Crystal, System, Functional, Remark, Result
gaseous AsH(SiH3), name: hydrido(silyl)arsenic, CCSD(T)//ωB97X-D3(BJ), not checked against measurements, vertical ionization energy 9.02 eV; adiabatic ionization energy (AIE) including structural rearrangement of the cation 8.09 eV; EA_v 1.63 eV; AEA 1.77 eV; VDE (anion) 1.89 eV
gaseous SiF3, name: silicon trifluoride, CCSD(T)//ωB97X-D3(BJ), not checked against measurements, vertical ionization energy 10.67 eV; EA_v 1.64 eV; VDE (anion) 3.21 eV